First-principles data

r2SCAN run on amorphous In-Ga-O with In:Ga = 1:5, O atom (neighbours Ga at 1.83 Å (which has 4 O), Ga at 1.86 Å (4 O), In at 2.27 Å (5 O); 3.31 Å from the defect) at an O vacancy (charge 0; the missing O was bonded to 3 Ga; nearest metals Ga at 1.7 Å, Ga at 2.2 Å, Ga at 2.2 Å, Ga at 3.4 Å and Ga at 3.5 Å) (remark: not checked against measurements; a learned potential made the glass; includes a lasting rearrangement of the glass; with the core hole its sign may differ) finished: initial-state ΔBE(O 1s) vs. the O mean in the defect-free film = 0.27 eV, ΔE_B(O 1s, initial state) with respect to the same site in the defect-free cell = 0.47 eV
r2SCAN run on a-InGaZnO (In:Ga:Zn = 1:3:6), O atom (bonded to 1 In, 1 Ga and 2 Zn; to 1 Ga and 2 Zn without the defect; 3.55 Å from the defect) at interstitial H (charge -1; as a hydroxyl; nearest metals Zn at 2.5 Å, Ga at 2.5 Å, Zn at 2.5 Å, Ga at 2.7 Å and Zn at 3.0 Å) (remark: not checked against measurements; a learned potential made the glass; metals trap two of the electrons, and in HSE06 such forms are almost never as stable as charge +1; includes a lasting rearrangement of the glass; without the cell's charged background, about 0.2 eV higher per unit of positive charge; with the core hole its sign may differ) finished: initial-state ΔBE(O 1s) vs. the O mean in the defect-free film = -0.04 eV, ΔE_B(O 1s, initial state) with respect to the same site in the defect-free cell = 0.21 eV
r2SCAN run on amorphous Ga-Zn-O with Ga:Zn = 1:2, O atom (bonded to 4 Zn; 3.06 Å from the defect) at interstitial H (charge -1; as H on metal; nearest metals Zn at 1.6 Å, Zn at 1.7 Å, Zn at 2.9 Å, Zn at 3.1 Å and Ga at 3.2 Å) (remark: not checked against measurements; a learned potential made the glass; usually not the lowest form at this charge; without the cell's charged background, about 0.2 eV higher per unit of positive charge; with the core hole its sign may differ) finished: initial-state ΔBE(O 1s) vs. the O mean in the defect-free film = -0.36 eV, ΔE_B(O 1s, initial state) with respect to the same site in the defect-free cell = -0.18 eV
r2SCAN run on a-InGaZnO (In:Ga:Zn = 3:1:1), O atom (bonded to 3 In and 1 Zn; 2.99 Å from the defect) at an O vacancy holding one H (charge +1; as H on metal; the missing O was bonded to 2 In and 1 Ga; nearest metals Ga at 1.8 Å, In at 2.1 Å, In at 2.6 Å, In at 3.2 Å and In at 3.7 Å) (remark: not checked against measurements; a learned potential made the glass; without the cell's charged background, about 0.2 eV higher per unit of positive charge; with the core hole its sign may differ) finished: initial-state ΔBE(O 1s) vs. the O mean in the defect-free film = 0.18 eV, ΔE_B(O 1s, initial state) with respect to the same site in the defect-free cell = 0.23 eV
r2SCAN run on a-InGaZnO (In:Ga:Zn = 4:1:1), O atom (bonded to 3 In; 3.98 Å from the defect) at interstitial H (charge -1; as H on metal; nearest metals In at 1.8 Å, In at 3.1 Å, In at 3.4 Å, In at 3.5 Å and In at 3.5 Å) (remark: not checked against measurements; a learned potential made the glass; usually not the lowest form at this charge; without the cell's charged background, about 0.2 eV higher per unit of positive charge; with the core hole its sign may differ) finished: initial-state ΔBE(O 1s) vs. the O mean in the defect-free film = -0.61 eV, ΔE_B(O 1s, initial state) with respect to the same site in the defect-free cell = -0.07 eV
r2SCAN run on amorphous Ga-Zn-O with Ga:Zn = 1:5, O atom (bonded to 4 Zn; 2.99 Å from the defect) at interstitial H (charge -1; as H on metal; nearest metals Zn at 1.7 Å, Zn at 2.0 Å, Zn at 2.4 Å, Zn at 2.5 Å and Zn at 2.9 Å) (remark: not checked against measurements; a learned potential made the glass; usually not the lowest form at this charge; without the cell's charged background, about 0.2 eV higher per unit of positive charge; with the core hole its sign may differ) finished: initial-state ΔBE(O 1s) vs. the O mean in the defect-free film = -0.05 eV, ΔE_B(O 1s, initial state) with respect to the same site in the defect-free cell = -0.08 eV
r2SCAN run on amorphous In-Ga-Zn oxide (In:Ga:Zn = 1:3:2), O atom (bonded to 2 Ga and 1 Zn; 4.00 Å from the defect) at an O vacancy holding two H (charge 0; as two H on metals; the missing O was bonded to 1 Ga and 3 Zn; nearest metals Zn at 1.7 Å, Zn at 2.0 Å, Ga at 2.3 Å, Zn at 2.9 Å and Ga at 3.2 Å) (remark: not checked against measurements; a learned potential made the glass; with the core hole its sign may differ) finished: initial-state ΔBE(O 1s) vs. the O mean in the defect-free film = 0.14 eV, ΔE_B(O 1s, initial state) with respect to the same site in the defect-free cell = 0.11 eV
r2SCAN run on amorphous Ga-Zn-O with Ga:Zn = 2:1, O atom (bonded to 3 Zn; 2.96 Å from the defect) at interstitial H (charge -1; as H on metal; nearest metals Ga at 1.6 Å, Zn at 1.8 Å, Zn at 3.0 Å, Ga at 3.4 Å and Ga at 3.4 Å) (remark: not checked against measurements; a learned potential made the glass; usually not the lowest form at this charge; without the cell's charged background, about 0.2 eV higher per unit of positive charge; with the core hole its sign may differ) finished: initial-state ΔBE(O 1s) vs. the O mean in the defect-free film = -1.16 eV, ΔE_B(O 1s, initial state) with respect to the same site in the defect-free cell = -0.21 eV
r2SCAN run on amorphous Ga-Zn-O with Ga:Zn = 1:1, O atom (bonded to 1 Ga and 3 Zn; 2.60 Å from the defect) at an O vacancy (charge 0; the missing O was bonded to 1 Ga and 3 Zn; nearest metals Zn at 1.4 Å, Zn at 1.8 Å, Zn at 2.1 Å, Ga at 2.2 Å and Ga at 3.5 Å) (remark: not checked against measurements; a learned potential made the glass; with the core hole its sign may differ) finished: initial-state ΔBE(O 1s) vs. the O mean in the defect-free film = 0.41 eV, ΔE_B(O 1s, initial state) with respect to the same site in the defect-free cell = 0.19 eV
r2SCAN run on reduced-density amorphous InGaZnO4 (ρ = 5.24 g cm⁻³), O atom (bonded to 2 Ga and 1 Zn; 3.36 Å from the defect) at interstitial H (charge -1; as a hydroxyl; nearest metals Zn at 2.6 Å, In at 2.7 Å, Ga at 3.4 Å, Ga at 3.5 Å and Zn at 3.6 Å) (remark: not checked against measurements; a learned potential made the glass; metals trap two of the electrons, and in HSE06 such forms are almost never as stable as charge +1; includes a lasting rearrangement of the glass; without the cell's charged background, about 0.2 eV higher per unit of positive charge; with the core hole its sign may differ) finished: initial-state ΔBE(O 1s) vs. the O mean in the defect-free film = -0.09 eV, ΔE_B(O 1s, initial state) with respect to the same site in the defect-free cell = -0.11 eV
r2SCAN run on amorphous In-Ga-O with In:Ga = 1:2, O atom (bonded to 2 In and 2 Ga; 3.32 Å from the defect) at interstitial H (charge +1; as a hydroxyl; nearest metals Ga at 2.3 Å, In at 2.7 Å, Ga at 3.1 Å, In at 3.3 Å and Ga at 3.3 Å) (remark: not checked against measurements; a learned potential made the glass; without the cell's charged background, about 0.2 eV higher per unit of positive charge; with the core hole its sign may differ) finished: initial-state ΔBE(O 1s) vs. the O mean in the defect-free film = 0.37 eV, ΔE_B(O 1s, initial state) with respect to the same site in the defect-free cell = 0.05 eV
r2SCAN run on a-InGaZnO (In:Ga:Zn = 3:2:1), O atom (bonded to 3 In and 1 Ga; 3.38 Å from the defect) at interstitial H (charge -1; as H on metal; nearest metals Ga at 1.6 Å, Ga at 2.9 Å, In at 3.0 Å, Zn at 3.5 Å and Ga at 3.5 Å) (remark: not checked against measurements; a learned potential made the glass; usually not the lowest form at this charge; without the cell's charged background, about 0.2 eV higher per unit of positive charge; with the core hole its sign may differ) finished: initial-state ΔBE(O 1s) vs. the O mean in the defect-free film = -0.01 eV, ΔE_B(O 1s, initial state) with respect to the same site in the defect-free cell = -0.03 eV
r2SCAN run on a-InGaZnO (In:Ga:Zn = 3:1:2), O atom (bonded to 2 In and 1 Zn; 3.19 Å from the defect) at an O vacancy holding one H (charge -1; as H on metal; the missing O was bonded to 1 In and 3 Zn; nearest metals Zn at 1.7 Å, Zn at 1.9 Å, In at 2.0 Å, Zn at 2.1 Å and Zn at 3.3 Å) (remark: not checked against measurements; a learned potential made the glass; it may ionize in a larger cell; metals trap two of the electrons, and in HSE06 such forms are almost never as stable as charge +1; without the cell's charged background, about 0.2 eV higher per unit of positive charge; with the core hole its sign may differ) finished: initial-state ΔBE(O 1s) vs. the O mean in the defect-free film = 0.06 eV, ΔE_B(O 1s, initial state) with respect to the same site in the defect-free cell = 0.03 eV
r2SCAN run on a-InGaZnO (In:Ga:Zn = 1:1:2), O atom (bonded to 1 In and 3 Zn; 3.99 Å from the defect) at interstitial H (charge -1; as a hydroxyl; nearest metals Zn at 2.4 Å, Zn at 2.4 Å, Zn at 2.5 Å, Zn at 2.8 Å and In at 2.9 Å) (remark: not checked against measurements; a learned potential made the glass; it may ionize in a larger cell; metals trap two of the electrons, and in HSE06 such forms are almost never as stable as charge +1; includes a lasting rearrangement of the glass; without the cell's charged background, about 0.2 eV higher per unit of positive charge; with the core hole its sign may differ) finished: initial-state ΔBE(O 1s) vs. the O mean in the defect-free film = 0.29 eV, ΔE_B(O 1s, initial state) with respect to the same site in the defect-free cell = 0.37 eV
r2SCAN run on Ga2O3 (amorphous), O atom (bonded to 3 Ga; 3.86 Å from the defect) at interstitial H (charge +1; as a hydroxyl; nearest metals Ga at 2.4 Å, Ga at 2.5 Å, Ga at 2.5 Å, Ga at 2.6 Å and Ga at 3.0 Å) (remark: not checked against measurements; a learned potential made the glass; without the cell's charged background, about 0.2 eV higher per unit of positive charge; with the core hole its sign may differ) finished: initial-state ΔBE(O 1s) vs. the O mean in the defect-free film = -0.14 eV, ΔE_B(O 1s, initial state) with respect to the same site in the defect-free cell = 0.20 eV
r2SCAN run on a-InGaZnO (In:Ga:Zn = 1:4:1), O atom (bonded to 1 In and 2 Ga; 2.61 Å from the defect) at interstitial H (charge -1; as H on metal; nearest metals Zn at 1.7 Å, In at 1.8 Å, Ga at 2.8 Å, Ga at 2.9 Å and Ga at 3.4 Å) (remark: not checked against measurements; a learned potential made the glass; usually not the lowest form at this charge; without the cell's charged background, about 0.2 eV higher per unit of positive charge; with the core hole its sign may differ) finished: initial-state ΔBE(O 1s) vs. the O mean in the defect-free film = -0.37 eV, ΔE_B(O 1s, initial state) with respect to the same site in the defect-free cell = -0.40 eV
r2SCAN run on a-InGaZnO (In:Ga:Zn = 2:3:1), O atom (neighbours Ga at 1.89 Å (which has 4 O), In at 2.21 Å (4 O), In at 2.30 Å (6 O), In at 2.35 Å (4 O); 2.48 Å from the defect) at an O vacancy holding two H (charge 0; as two H on metals; the missing O was bonded to 1 In and 2 Ga; nearest metals Ga at 2.0 Å, In at 2.1 Å, Ga at 2.5 Å, In at 3.0 Å and Ga at 3.4 Å) (remark: not checked against measurements; a learned potential made the glass; with the core hole its sign may differ) finished: initial-state ΔBE(O 1s) vs. the O mean in the defect-free film = 0.30 eV, ΔE_B(O 1s, initial state) with respect to the same site in the defect-free cell = -0.42 eV
r2SCAN run on amorphous In-Zn-O with In:Zn = 2:1, O atom (bonded to 4 In; 2.95 Å from the defect) at an O vacancy with one H 2.5 Å away (charge -1; as H on metal; the missing O was bonded to 4 In; the metals nearest to the vacant site are In at 1.6 Å, In at 1.9 Å, In at 2.4 Å, In at 2.6 Å and Zn at 3.6 Å) (remark: not checked against measurements; a learned potential made the glass; it may ionize in a larger cell; metals trap two of the electrons, and in HSE06 such forms are almost never as stable as charge +1; without the cell's charged background, about 0.2 eV higher per unit of positive charge; with the core hole its sign may differ) finished: initial-state ΔBE(O 1s) vs. the O mean in the defect-free film = 0.19 eV, ΔE_B(O 1s, initial state) with respect to the same site in the defect-free cell = 0.08 eV
r2SCAN run on amorphous In-Zn-O with In:Zn = 1:3, O atom (bonded to 4 Zn; 3.94 Å from the defect) at an O vacancy holding one H (charge +1; as H on metal; the missing O was bonded to 4 Zn; nearest metals Zn at 1.9 Å, Zn at 2.0 Å, Zn at 2.0 Å, Zn at 3.0 Å and Zn at 3.5 Å) (remark: not checked against measurements; a learned potential made the glass; without the cell's charged background, about 0.2 eV higher per unit of positive charge; with the core hole its sign may differ) finished: initial-state ΔBE(O 1s) vs. the O mean in the defect-free film = 0.15 eV, ΔE_B(O 1s, initial state) with respect to the same site in the defect-free cell = 0.14 eV
r2SCAN run on amorphous Ga-Zn-O with Ga:Zn = 5:1, O atom (neighbours Ga at 1.88 Å (which has 5 O), Ga at 1.88 Å (5 O), Ga at 1.93 Å (5 O); 3.79 Å from the defect) at interstitial H (charge -1; as H on metal; nearest metals Ga at 1.6 Å, Ga at 2.1 Å, Ga at 2.5 Å, Ga at 3.0 Å and Ga at 3.7 Å) (remark: not checked against measurements; a learned potential made the glass; usually not the lowest form at this charge; includes a lasting rearrangement of the glass; without the cell's charged background, about 0.2 eV higher per unit of positive charge; with the core hole its sign may differ) finished: initial-state ΔBE(O 1s) vs. the O mean in the defect-free film = -0.91 eV, ΔE_B(O 1s, initial state) with respect to the same site in the defect-free cell = -0.46 eV
r2SCAN run on amorphous In-Ga-O with In:Ga = 1:1, O atom (bonded to 2 In and 2 Ga; to 1 In and 2 Ga without the defect; 3.36 Å from the defect) at an O vacancy (charge +2; the missing O was bonded to 2 In and 1 Ga; nearest metals In at 2.1 Å, In at 2.7 Å, Ga at 3.0 Å, Ga at 3.0 Å and Ga at 3.2 Å) (remark: not checked against measurements; a learned potential made the glass; includes a lasting rearrangement of the glass; without the cell's charged background, about 0.2 eV higher per unit of positive charge; with the core hole its sign may differ) finished: initial-state ΔBE(O 1s) vs. the O mean in the defect-free film = 0.26 eV, ΔE_B(O 1s, initial state) with respect to the same site in the defect-free cell = 0.49 eV
r2SCAN run on amorphous In-Zn-O with In:Zn = 1:5, O atom (bonded to 4 Zn; 3.09 Å from the defect) at interstitial H (charge -1; as a hydroxyl; nearest metals Zn at 2.4 Å, Zn at 2.6 Å, Zn at 2.7 Å, Zn at 2.9 Å and Zn at 3.0 Å) (remark: not checked against measurements; a learned potential made the glass; it may ionize in a larger cell; metals trap two of the electrons, and in HSE06 such forms are almost never as stable as charge +1; without the cell's charged background, about 0.2 eV higher per unit of positive charge; with the core hole its sign may differ) finished: initial-state ΔBE(O 1s) vs. the O mean in the defect-free film = 0.03 eV, ΔE_B(O 1s, initial state) with respect to the same site in the defect-free cell = 0.28 eV
r2SCAN run on amorphous In-Ga-Zn oxide (In:Ga:Zn = 2:1:3), O atom (bonded to 2 In and 2 Zn; 2.61 Å from the defect) at an O vacancy holding one H (charge +1; as H on metal; the missing O was bonded to 3 In and 1 Zn; nearest metals In at 2.0 Å, In at 2.1 Å, Zn at 2.5 Å, In at 2.6 Å and Zn at 3.2 Å) (remark: not checked against measurements; a learned potential made the glass; without the cell's charged background, about 0.2 eV higher per unit of positive charge; with the core hole its sign may differ) finished: initial-state ΔBE(O 1s) vs. the O mean in the defect-free film = 0.09 eV, ΔE_B(O 1s, initial state) with respect to the same site in the defect-free cell = 0.34 eV
r2SCAN run on amorphous In-Zn-O with In:Zn = 5:1, O atom (bonded to 3 In and 1 Zn; 3.01 Å from the defect) at an O vacancy (charge +2; the missing O was bonded to 2 In and 1 Zn; nearest metals Zn at 2.3 Å, In at 2.5 Å, In at 2.9 Å, Zn at 3.2 Å and In at 3.2 Å) (remark: not checked against measurements; a learned potential made the glass; without the cell's charged background, about 0.2 eV higher per unit of positive charge; with the core hole its sign may differ) finished: initial-state ΔBE(O 1s) vs. the O mean in the defect-free film = 0.61 eV, ΔE_B(O 1s, initial state) with respect to the same site in the defect-free cell = 0.26 eV